Formula & Symmetry & Case & Method & Remark & Result \\
\hline
CrPt$_5$ & Cmmm, #65 & (010) facet, 17.5 Å film & MS-PBEl & - & average DOS within approximately ±0.2 eV of the Fermi level 1.175 states/eV per atom; degree of spin polarisation around E$_F$ 33.19 %; maximum local spin moment 2.880 μB \\
Pd$_8$AuIn$_2$ & Immm, #71 & - & r²SCAN+SOC & - & average DOS within approximately ±0.4 eV of the Fermi level 0.556 states/eV per atom \\
Nb$_4$SiC$_2$ & Cmcm, #63 & Sb$_{\mathrm{Si}}$, 1 in 6 & BEEF-vdW & - & average DOS within approximately ±0.4 eV of the Fermi level 0.447 states/eV per atom \\
Mg$_4$Bi$_3$ & I$\bar{4}$3d, #220 & - & PET-OMat-S (machine-learned potential) & - & formation energy per atom -0.14 eV/atom \\
Pt2NiGa & P4/mmm & neutral Pt vacancy, 32-atom cell & HSE06 hybrid DFT & - & average DOS within approximately ±0.4 eV of the Fermi level 0.525 states/eV per atom \\
V$_5$RhPt$_4$ & P4/mmm, #123 & - & SOGGA & - & average DOS within approximately ±0.2 eV of the Fermi level 0.792 states/eV per atom \\
Fe$_5$PtPd$_3$Ni & P4mm, #99 & - & PET-OMat-S (machine-learned potential) & - & C44 102.8 GPa; polycrystalline Poisson's ratio ν (Hill average) 0.220; longitudinal sound velocity v$_l$ (polycrystalline) 4.579 km/s; polycrystalline shear wave velocity 2.743 km/s; elastic Debye temperature θ$_D$ 381.0 K \\
Rb$_2$SrSnTe$_4$ & I$\bar{4}$2m, #121 & (001) facet, 19.9 Å film & DFT (PBEsol) & - & ionization potential 5.24 eV \\
Ti2MnCo6As6 & R-3 & - & r2SCAN meta-GGA & - & formation energy per atom -0.34 eV/atom \\
Hf$_4$GaGeC$_2$ & P$\bar{6}$m2, #187 & (11$\bar{2}$0) facet, 6.5 Å film & r2SCAN meta-GGA & - & average DOS within approximately ±0.2 eV of the Fermi level 0.564 states/eV per atom \\
ZnSb$_2$ & P2$_1$/c, #14 & (001) facet, 12.9 Å film & DFT-LDA & doubtful: it includes the strain energy of another functional's geometry & surface energy σ 0.56 J/m^2 \\
BaPd$_2$Sn$_2$ & P4/nmm, #129 & - & r2SCAN meta-GGA & - & average DOS within approximately ±0.2 eV of the Fermi level 0.540 states/eV per atom \\
Bi$_3$GaO$_6$ & P2$_1$/c, #14 & - & HISS+SOC & - & computed lowest direct bandgap 3.196 eV \\
Ca$_2$Pt$_3$PdZn$_4$ & C222, #21 & - & r2SCAN meta-GGA & - & lattice parameter a 5.885 Å; unit cell dimension b 5.887 Å; unit-cell parameter c 10.62 Å \\
Ba$_4$AsSe$_2$ & Cmcm, #63 & - & DFT-LDA & - & average DOS within approximately ±0.4 eV of the Fermi level 0.552 states/eV per atom \\
Zr$_6$CN$_3$ & C2, #5 & - & HSE06 hybrid DFT & - & computed band-gap energy 0.00 eV \\
vanadyl phosphate & - & freestanding sheet & r²SCAN+D3(BJ) & - & conduction band minimum below the vacuum level 6.07 eV \\
Sc$_4$Ge$_2$Sb & I$\bar{4}$2d, #122 & Bi$_{\mathrm{Sb}}$, 1 in 4 & PET-OMat-S (machine-learned potential) & - & substitutional energy 0.74 eV \\
ScZr$_3$Rh$_{12}$ & P4/mmm, #123 & Zr$_{\mathrm{Rh}}^{0}$ (site 4 of 5), 32-atom cell, from the pure elements & PET-MAD-S 1.6 (machine-learned potential) & - & ΔE$_f$ -0.30 eV \\
Rh$_4$Co & R$\bar{3}$m, #166 & (10$\bar{1}$1) facet, 9.2 Å film & DFT (PBEsol) & - & E$_{vac}$ − E$_F$ 4.89 eV \\
BaCoSi$_2$ & Pmmn, #59 & (100) facet, 5.8 Å film & HSE06 hybrid DFT & - & computed band-gap energy 0.00 eV \\
Sb$_4$Se$_3$Te$_3$ & Cm, #8 & As$_{\mathrm{Te}}$ (site 2 of 3), 1 in 9 & rVV10 & - & substitutional energy 0.62 eV \\
La5Ag4Al & P4/mmm & (101) surface, 11.0 Å film & DFT (PBEsol) & - & average DOS within approximately ±0.2 eV of the Fermi level 1.054 states/eV per atom \\
ScAu & - & (110)-oriented film, about 14 Å thick, with Ti for the outermost Sc & DFT (PBEsol) & - & average DOS within approximately ±0.2 eV of the Fermi level 1.163 states/eV per atom; degree of spin polarisation around E$_F$ 42.18 %; maximum local spin moment 1.315 μB \\